First-principles data

r2SCAN+rVV10 predicts that the Hf-Al compound Hf$_2$Al (I4/mcm) has a cell volume per atom of 20.1 A^3/atom.
DFT-LDA predicts that the Zr-Ru-Rh-Cu compound ZrRuRhCu (F$\bar{4}$3m) has a cell volume per atom of 14.3 A^3/atom.
HSE predicts that the bismuth magnesium indium oxide BiMg$_2$InO$_6$ (R3) has a cell volume per atom of 11.7 A^3/atom.
r²SCAN predicts that Y2AlGe2 (Immm) has a cell volume per atom of 21.4 A^3/atom.
r2SCAN+rVV10 gives TlVOF4 (C2) a cell volume per atom of 14.9 A^3/atom.
r2SCAN+rVV10 predicts that cadmium indium selenide (CdIn$_2$Se$_4$) (P2/m) has a cell volume per atom of 24.9 A^3/atom.
r²SCAN predicts that the rubidium sodium zinc oxide Rb$_2$Na$_4$Zn$_2$O$_5$ (C2/m) has a cell volume per atom of 16.9 A^3/atom.
r2SCAN+rVV10 predicts that the zirconium tantalum telluride ZrTaTe$_6$ (P$\bar{1}$) has a cell volume per atom of 28.3 A^3/atom.
r²SCAN gives the actinium tantalum oxide AcTaO$_4$ (Cmc2$_1$) a cell volume per atom of 14.2 A^3/atom.
r²SCAN gives the titanium molybdenum carbide Ti$_2$MoC$_3$ (P6$_3$/mmc) a cell volume per atom of 10.1 A^3/atom.
r2SCAN+rVV10 gives RaThTe4 (P21) a cell volume per atom of 34.8 A^3/atom.
r²SCAN predicts that the sodium yttrium copper oxide NaYCu$_2$O$_4$ (P4/mmm) has a cell volume per atom of 11.5 A^3/atom.
r²SCAN gives the protactinium iridium beryllium silicide PaIr$_2$BeSi (I4mm) a cell volume per atom of 15.6 A^3/atom.
r²SCAN predicts that the barium cerium titanium oxide Ba$_2$CeTiO$_6$ (C2/m) has a cell volume per atom of 14.9 A^3/atom.
r2SCAN+rVV10 predicts that chromium dibromide (CrBr$_2$) (C2/m) has a cell volume per atom of 26.4 A^3/atom.
r²SCAN predicts that RaBa (Pm-3m) has a cell volume per atom of 68.5 A^3/atom.
r²SCAN gives K2MoAs2 (R-3) a cell volume per atom of 27.8 A^3/atom.
r²SCAN gives the Nb-Cu-Zn compound NbCuZn$_6$ (Fm$\bar{3}$m) a cell volume per atom of 14.5 A^3/atom.
r2SCAN+rVV10 gives Cs2KAlP2 (Ibam) a cell volume per atom of 31.4 A^3/atom.
HSE06+D3 predicts that LaBi2Te2I5 (Pm) has a cell volume per atom of 37.9 A^3/atom.
GGA-PBE gives ReO2I2 (I4/mmm) a cell volume per atom of 25.0 A^3/atom.
r2SCAN+rVV10 predicts that RbNaSeO$_3$ (P$\bar{3}$m1) has a cell volume per atom of 16.3 A^3/atom.
r²SCAN gives TlCrGeS$_4$ (P2/m) a cell volume per atom of 23.2 A^3/atom.
r2SCAN+rVV10 predicts that the strontium platinum gallium germanide Sr$_2$PtGaGe$_2$ (Fmmm) has a cell volume per atom of 24.3 A^3/atom.